crystal; symmetry; system; theory; remark; result
bare molybdenum(110); -; H2 adsorbed, 1.12 nm² cell; transition-state theory on optB88-vdW//r²SCAN+rVV10; not checked against measurements; "Arrhenius E_a for molecular desorption at 250 °C 0.30 eV; lg(k_des/s⁻¹), molecular desorption, T = 150 °C 10.9; lg(k_des/s⁻¹), molecular desorption, T = 250 °C 11.6; lg(k_des/s⁻¹), molecular desorption, T = 350 °C 12.1; lg(k_des/s⁻¹), molecular desorption, T = 450 °C 12.4"
near-interfacial V_O in an amorphous HfO2/InGaZnO4 bilayer, both layers amorphous; -; 5.1 Å into the amorphous InGaZnO4 from interface 1, at a site bonded to 2 Ga + 1 In + 1 Zn; TASK; "one site in one model; a metastable level in HSE06; the same calculation in HSE06 missed its lab check"; (+1/0) charge transition level above the VBM of amorphous InGaZnO4 1.45 eV
elementary step Ta((CH3)3CN)_ad → Ta_ad + (CH3)3CN_ad on silicon-terminated TaSi2(10-12); -; -; harmonic transition-state theory on optB88-vdW//rev-vdW-DF2; the same calculation in rev-vdW-DF2 missed its lab check on barriers; "log10 k_fwd (s⁻¹) at 200 °C 1.6; log10 k_fwd (s⁻¹) at 300 °C 3.6; log10 k_fwd (s⁻¹) at 400 °C 5.0; log10 of the reverse rate coefficient in s⁻¹ per surface site at 300 °C, for unit coverages of the reacting species 9.4"
rock salt SnSb; -; r2SCAN structure; r2SCAN meta-GGA; without dispersion, so weakly bound layers or chains may lie too far apart; ρ₀λ figure of merit in the constant-mean-free-path approximation 9.94 ×10⁻¹⁶ Ω m²
single gas-phase pair of neutral S and La atoms; -; lowest electronic state found, classical scattering by the repulsive part of the potential, by centre-of-mass energy; scalar-relativistic LDA; not checked against measurements; "cross section for momentum transfer at an energy of 100 eV 4.54 Å²; cross section for momentum transfer at an energy of 300 eV 2.73 Å²; cross section for momentum transfer at an energy of 1000 eV 1.34 Å²; cross section for momentum transfer at an energy of 3000 eV 0.653 Å²"
MgO; -; Cu_Mg defect, charge -1, no free-carrier scattering, 1e20 defects/cm³; HSE06 (partly with r²SCAN force constants) + T-matrix and Boltzmann transport; "the same calculation in r2SCAN missed its lab check on dopants that give free carriers; the defect's scattering is probably a little low"; "average inverse relaxation time for phonon-defect scattering at 2 THz (force-constant change ΔK only) 0.26 ns⁻¹; average inverse relaxation time for phonon-defect scattering at 3 THz (force-constant change ΔK only) 1.3 ns⁻¹; average inverse relaxation time for phonon-defect scattering at 4 THz (force-constant change ΔK only) 6.9 ns⁻¹; average inverse relaxation time for phonon-defect scattering at 6 THz (force-constant change ΔK only) 93 ns⁻¹; average inverse relaxation time for phonon-defect scattering at 8 THz (force-constant change ΔK only) 68 ns⁻¹; average inverse relaxation time for phonon-defect scattering at 12 THz (force-constant change ΔK only) 97 ns⁻¹"
Si; -; Si_i defect, charge -1, spin 1/2, about C2v symmetry, nucleus: Si with 4 Si at 2.29 to 2.46 Å, part of the defect and with the most spin, mean of 2 alike; HSE06 hybrid DFT; "probably depends on the cell's size; sensitive to the k-mesh"; "local spin population from Voronoi analysis 0.135 electrons; local s-channel spin population (PAW-sphere projection) 0.003 electrons; atomic p spin population ρ_p (PAW sphere) 0.051 electrons; d contribution to the site's PAW-sphere spin magnetisation 0.001 electrons"
w-AlN with 25% Y on the cation sublattice, ordered as complete columns parallel to c; -; stress-free, Al36Y12N48 cell; r²SCAN+rVV10; -; "average effective coordination number of Al 3.9; mean Al bond length 1.910 Å; average effective coordination number of Y 4.1; mean Y bond length 2.238 Å; average effective coordination number of N 3.5; mean N bond length 1.939 Å"
GaP; -; V_P defect, in its lowest form at each charge; DD-r²SCAN; not checked against measurements; "algebraically smallest eigenvalue of P_ij, the elastic dipole tensor, in the -1 charge state with E_F at the valence-band edge (positive if the crystal expands) -16.8 eV; middle eigenvalue of the elastic dipole tensor, charge state -1, E_F at the valence band maximum (positive for lattice expansion) -16.8 eV; maximum eigenvalue of the elastic dipole tensor P_ij for q = -1 and E_F = E_VBM (positive = expansive) -0.5 eV"
diamond (C); -; Cd_C defect, in its lowest form at each charge; DD-r²SCAN; -; "algebraically smallest eigenvalue of P_ij, the elastic dipole tensor, in the -1 charge state with E_F at the valence-band edge (positive if the crystal expands) 37.1 eV; middle eigenvalue of the elastic dipole tensor, charge state -1, E_F at the valence band maximum (positive for lattice expansion) 50.0 eV; maximum eigenvalue of the elastic dipole tensor P_ij for q = -1 and E_F = E_VBM (positive = expansive) 50.0 eV"
dehydrated amorphous SiO2 with strained, exposed Si sites and 1.4 free OH/nm²; -; "C atom (in C9H24N3Zr; bonded to 3 H and N; C-N 1.44 Å; one of 2 alike) of reacted Zr(NEtMe)4 (split into C9H24N3Zr (on O and Si) and C3H8N (on Si)), coverage 0.69 per nm²"; PBEsol ΔSCF on r²SCAN+rVV10 geometries; "its lab check passed, but had no case like this; one small patch, and a learned potential made the glass; the surface is metastable, as it has a lower form; other products may be lower"; binding energy E_b of the carbon 1s level with respect to the vacuum level of the surface without adsorbates (calibrated to one measured line) 290.85 eV
ZrO2 (Pca2₁) doped with Ge at 6.25% of the cation sublattice; -; (111) film at -1% biaxial strain, one quasi-random Zr30Ge2O64 cell; r²SCAN+rVV10; -; "average effective coordination number of Ge 5.4; mean Ge bond length 1.904 Å; average effective coordination number of Zr 6.5; mean Zr bond length 2.129 Å; average effective coordination number of O 3.2; mean O bond length 2.109 Å"
one F atom replacing one O atom in amorphous In-Zn oxide (In:Zn atomic ratio 2:1); -; Fermi level at the conduction band minimum, against ½F2 and ½O2; r2SCAN meta-GGA; "a learned potential made the glass; not checked against measurements; some sites trap no further electrons"; σ(E_f) over sites, q = +1 0.26 eV
underdense amorphous InGaZnO4 of density 5.24 g/cm³; -; O atom (bonded to 1 In and 2 Ga at 1.85 to 2.17 Å), defect-free, quenched sample 5; HSE06 on r²SCAN geometries; "such values missed their lab check; a learned potential made the glass"; C_Q(¹⁷O) 4.22 MHz
the reaction Pt(CH3)2* + H* → Pt(CH3)* + CH4* on Pt(111); -; -; rev-vdW-DF2; this method puts whole depositions too far uphill; energy of reaction with all species adsorbed separately 0.08 eV
monoclinic ZrO2; P2_1/c, no. 14; Se_O defect, in its lowest form at each charge; DD-r²SCAN; not checked against measurements; "lowest eigenvalue of the elastic dipole tensor in charge state 0 (positive for lattice expansion) -2.6 eV; middle principal value of the elastic dipole tensor P_ij at q = 0 (positive = expands the crystal) 10.1 eV; largest principal value of the elastic dipole tensor in charge state 0 (positive for lattice expansion) 28.2 eV"
gas-phase reaction SH → S + H; -; -; a collision-limit estimate on ωB97M(2)//PBE0-D3(BJ); not checked against measurements; "log10 of an upper bound on the high-pressure rate constant in s⁻¹ at 200 °C -23.7; log10 of an upper bound on the high-pressure rate constant in s⁻¹ at 300 °C -16.9; log10 of an upper bound on the high-pressure rate constant in s⁻¹ at 400 °C -12.1"
acetone adsorbed on Ru(0001), with a quarter layer of O in hcp hollows (2×2); -; coverage 0.99 per nm², intact; rev-vdW-DF2; not checked against measurements; energy of adsorption, negative when adsorption is favorable -1.08 eV
clean (110)-oriented RuAl surface; -; "surface Ru atom (bonded to 6 Al and 4 Ru, and to C and O of the adsorbate; 0.1 Å above the adsorbate-free surface's top heavy atom; one of 2 alike) beside intact adsorbed Co(CO)3(NO), coverage 1.00 per nm²"; r²SCAN+rVV10; at best metastable, as a reacted form is lower; "shortest Ru-Al bond distance 2.51 Å; maximum Ru–Al bond length 2.65 Å; shortest Ru–Ru bond length 2.92 Å; maximum Ru–Ru bond length 3.09 Å; distance from surface Ru to the bonded C atom of the adsorbate 2.22 Å; distance from surface Ru to the bonded O atom of the adsorbate 2.30 Å"
*BCl2 → *BCl + *Cl over Cu(111); -; -; optB88-vdW//rev-vdW-DF2; not checked against measurements; energy of reaction with all species adsorbed separately -0.38 eV
Al2O3; R-3c; corundum-type structure, in uniaxial strain normal to (0001), lateral lattice held; r2SCAN meta-GGA; -; "elastic strain energy per atom under a tensile strain of 1.2% 1.9 meV atom⁻¹; elastic strain energy per atom under a tensile strain of 3% 11.8 meV atom⁻¹; elastic strain energy per atom under a tensile strain of 6% 45.5 meV atom⁻¹; elastic strain energy per atom under a tensile strain of 9% 99.3 meV atom⁻¹; elastic strain energy per atom under a tensile strain of 12% 170.7 meV atom⁻¹"
a-HfO2 with a surface OH coverage of 6.7 per nm²; -; "reaction HfCl4 → HfCl3* + Cl* at a full inhibitor layer of iodoethane (bound by EtI → C2H5* + I*; 1.7 per nm²), 1.19 nm² cell"; r²SCAN+rVV10; one patch of a glass that a learned potential made; "shorter of the two reacting Hf-O distances at the TS 2.02 Å; reacting Hf-O distance at the transition state (longer of two) 3.12 Å; shorter of the two reacting Cl-Hf distances at the TS 2.58 Å; reacting Cl-Hf distance at the transition state (longer of two) 3.38 Å"
hexagonal wurtzite Ga0.67Sc0.33N(0001) slab between the N-terminated (111) surfaces of two TaN electrodes shorted together; -; 8 cation planes thick, ordered alloy with zigzag chains of the rarer cation, rock-salt TaN strained to fit the film, abrupt single-domain model, at the interface that the polarization points toward; r²SCAN+rVV10; "not checked against measurements; the electrode is strained by up to 6.5%; an electrode reconstructed"; "number of contacts per unit area between film Ga and electrode N atoms 7.0 per nm²; d_min(Ga_film–N_electrode) 1.96 Å; mean contact distance d(Ga_film–N_electrode) 1.97 Å; number of contacts per unit area between film Sc and electrode N atoms 3.5 per nm²; d_min(Sc_film–N_electrode) 2.10 Å; mean contact distance d(Sc_film–N_electrode) 2.10 Å"
gas-phase dissociative electron attachment e⁻ + SiMe3Cl → SiMe2Cl + CH3⁻; -; -; B2GP-PLYP-D3(BJ)//ωB97X-D3(BJ); not checked against measurements; E_th (thermochemical, 0 K) 3.91 eV
single gas-phase pair of neutral Kr and Sr atoms; -; lowest electronic state found, the interaction energy over the bare nuclei's repulsion; scalar-relativistic r²SCAN; not checked against measurements; "screening function at r = 0.7 Å 0.0244; screening function at r = 0.8 Å 0.0176; screening function at r = 0.9 Å 0.0131; screening function at r = 1 Å 0.00997; screening function at r = 1.1 Å 0.00760; screening function at r = 1.2 Å 0.00585"
indium gallium oxide (amorphous, 1 In per 2 Ga); -; "O atom (neighbours Ga at 1.88 Å (which has 5 O), Ga at 1.91 Å (5 O), In at 2.02 Å (5 O); 2.51 Å from the defect) at an O vacancy holding one H (charge -1; as H on metal; the missing O was bonded to 2 In and 2 Ga; nearest metals Ga at 1.9 Å, Ga at 2.4 Å, In at 2.5 Å, In at 2.6 Å and In at 2.7 Å)"; r2SCAN meta-GGA; "such values missed their lab check; a learned potential made the glass; metals trap two of the electrons, and in HSE06 such forms are almost never as stable as charge +1"; "C_Q(¹⁷O) 5.65 MHz; quadrupole asymmetry parameter η 0.07"
a-In–Ga–Zn–O with cation ratio In:Ga:Zn = 4:2:3; -; "Zn atom (bonded to 4 O; 4.00 Å from the defect) at an O vacancy holding one H (charge -1; as H on metal; the missing O was bonded to 3 In and 1 Zn; nearest metals In at 1.9 Å, In at 2.2 Å, In at 2.2 Å, In at 2.4 Å and Zn at 2.9 Å)"; r2SCAN meta-GGA; "not checked against measurements; a learned potential made the glass; it may ionize in a larger cell; metals trap two of the electrons, and in HSE06 such forms are almost never as stable as charge +1; without the cell's charged background, about 0.2 eV higher per unit of positive charge; with the core hole its sign may differ"; "Zn 1s XPS binding energy shift (initial-state approximation) referenced to the mean of all Zn sites in the defect-free film -0.13 eV; Zn 1s BE shift (initial state only, same atom, defective minus pristine) -0.06 eV"
OH on SiCl-covered, Si-terminated CoSi2(111) (SiCl coverage 5.4 nm⁻²); -; 1.12 nm² cell; r²SCAN+rVV10//rev-vdW-DF2; the same calculation in rev-vdW-DF2 missed its lab check on clean surfaces; "formation energy referenced to gas-phase H2O and H2 -0.80 eV; shift in adsorption energy vs. the clean surface (positive if weaker) 0.03 eV"
N(CH3)2 on the Al/Rh-terminated (110) surface of RhAl; -; -; r²SCAN+rVV10//rev-vdW-DF2; the same calculation in rev-vdW-DF2 missed its lab check; E_f [CH4(g)/NH3(g)/H2(g) reference] 1.49 eV
gaseous MoCl(PMe3)2⁻; -; triplet, anion of: chlorobis(trimethylphosphine)molybdenum; ωB97X-D3(BJ); -; zero point energy (ZPE) 6.251 eV
indium gallium oxide (amorphous, 1 In per 1 Ga); -; In atom (bonded to 6 O at 2.02 to 2.44 Å), defect-free, quenched sample 2; LAK on r²SCAN geometries; "such values missed their lab check, which had only other elements; a learned potential made the glass"; ¹¹⁵In quadrupolar coupling constant C_Q -234 MHz
surface reaction NH3(ads) + I(ads) → NH2(ads) + HI(ads) on Co(0001); -; -; rev-vdW-DF2; not checked against measurements; energy of reaction with all species adsorbed separately 2.00 eV